Calculated properties

PBE0-D3(BJ)/SMD//B3LYP-D4 run on hydrolysis of the Si–Br bond in Si(SiH3)3–Br (a cluster model of halogen-etched silicon) in aqueous solution, +2 explicit H2O, pure H2O, associative (remark: this method missed its lab check) finished: G_rel of the reactant complex (RC) at 25 °C, with the infinitely separated reactants set to zero = 24.7 kJ/mol, Gibbs free energy of the intermediate (adduct) relative to the separated reactants at 25 °C = 15.6 kJ/mol, ΔG_TS2 (Si-Br breaking + H transfer, T = 25 °C, relative to the free reactants) = 19.1 kJ/mol, ΔG(separated reactants → product complex) at 25 °C = 9.2 kJ/mol
r2SCAN run on initially adsorbate-free Mo(100) slab with Cl added at an areal density of 1.3 nm⁻², recoil ejection of Cl from the surface, topmost Cl, bonded to 2 Mo atoms of the slab, initial velocity along the outward normal, 0.79 nm² supercell, T = 0 K (remark: this method missed its lab check on differences between elements' cohesive energies) finished: E_removal (neutral Cl to infinite separation, unrelaxed) = 4.64 eV
ωB97M-V with measured sublimation enthalpies and rev-vdW-DF2's formation energy of the solid run on reaction Ta((CH3)3CN)(N(CH3)2)3(g) + 2 SiH2Cl2(g) → TaSi2(s) + CH3C(CH2)CH3(g) + 2 CH3NCH2(g) + 2 HCN(g) + 7/2 H2(g) + 4 HCl(g) (remark: this method missed its lab check) finished: ΔH_rxn(298 K) = 8.27 eV
transition-state theory on rev-vdW-DF2//r2SCAN+rVV10 run on β-Si3N4(0001) with 6.0 NH2 and 6.0 NH per nm², etch step (*N)2(*NH)SiF + HF(g) + MeOH(g) → (*N)2SiF2···*NH2 + CH3OH(g) (HF adding across the Si-N back bond (to *NH), with MeOH as the proton's relay), 1.50 nm² cell (remark: r2SCAN+rVV10 missed its lab check on barriers; a higher saddle may lie on the way; the products lie above the transition state) finished: log10(k/s⁻¹) for barrier crossing from the adsorbed state at 25 °C = -8.2, log10(k/s⁻¹) for barrier crossing from the adsorbed state at 250 °C = 0.4, log10(k/s⁻¹) for barrier crossing from the adsorbed state at 600 °C = 5.0
ωB97M-V/SMD//B3LYP-D4 run on aqueous cleavage of the Si-O bond of Si(NH2)(OH)2-OSiH3 (a cluster model of silicon oxynitride) by HO2⁻ (keeping its O-O bond), 3 additional explicit H₂O, etchant at 1 mol L⁻¹, associative reaction path (remark: this method missed its lab check) finished: third-intermediate (adduct) electronic energy relative to the reactants at infinite separation = -83.7 kJ/mol, ΔE_el(separated reactants → TS4, Si–O scission) = -49.5 kJ/mol, ΔE_elec of the product complex vs. separated reactants = -103.8 kJ/mol
HSE06 run on IGZO (P2/m), Hf_In-Zn_Ga associate, Ga and Zn ordered in rows, charge +1, spin 1/2, on the In site with 6 O at a mean 2.19 Å, about Cs symmetry, nucleus: Zn with 4 O at 1.96 to 1.99 Å, part of the defect, 2.64 Å from the atom with the most spin (remark: the isotropic part lacks core polarization) finished: isotropic hyperfine coupling constant of ⁶⁷Zn = -12.1 MHz, axial component (A∥ − A_iso)/2 of the ⁶⁷Zn hyperfine tensor = 1.15 MHz
PBEsol on r2SCAN+rVV10 geometries run on (Gd, Ta) co-doped rutile TiO2 with 1 Gd and 1 Ta on Ti sites in 16 formula units, lowest-energy configuration found, relaxed to zero stress, space group Cm, parent rutile axes with a ≤ b (remark: this method missed its lab check; the rutile cell can't hold a distortion that may lower it) finished: optical dielectric constant along the a axis = 6.97, ε^∞_bb = 6.97, high-frequency dielectric constant along c = 8.09
RPBE on rescaled r2SCAN geometries run on vanadium aluminum carbide (P63/mmc), point defect B_i, B at the most stable site, with 3 Al and 3 V neighbors, relative to α-rhombohedral boron (remark: not checked against measurements) finished: E_sol (no ZPE) = 1.78 eV
HSE06 at r2SCAN's lattice run on 4H-silicon carbide (P63mc), C_Si-Mg_Si associate, 4H polytype, charge +1, Cs symmetry, local vibrational mode: the 3rd highest of 4, mostly of atoms other than the defect's C, in a phonon gap (remark: its lab check passed, but had no case like this; the ground state's spin is unsure) finished: harmonic vibrational frequency = 686 1/cm
r2SCAN+rVV10 run on bare cubic TaN(100), distorted, reaction H2 → H* + H* (dissociative adsorption), 1.54 nm² surface cell (remark: not checked against measurements; its electronic state is in doubt; other bonds change too; the ideal slab's distortion is peculiar to this cell) finished: precursor-state adsorption energy before reaction (negative = bound) = -0.20 eV, product energy referenced to the separated reactants = -1.17 eV
rev-vdW-DF2 run on rutile GeO2, clean (110) surface, ordered monolayer of the amine C12H27N (R-NH2 → RNH2*, R = dodecyl), molecular coverage 2.8 nm⁻², 1 per periodic cell (remark: sensitive to the slab's thickness) finished: no. of gauche bonds in tails = 0 per cell, avg. no. of bonds to substrate = 1 per molecule, adsorbate–surface N–Ge bond length = 2.10 angstrom
binary-encounter-Bethe (BEB) theory on G0W0 levels//ωB97X-D3(BJ) run on gaseous WCp(CO)(NO), name: carbonyl(cyclopentadienyl)(nitrosyl)tungsten (remark: not checked against measurements; a ground state's spin is unsure) finished: maximum total electron-impact ionization cross section = 24.8 Å², electron energy at the ionization cross section maximum = 75 eV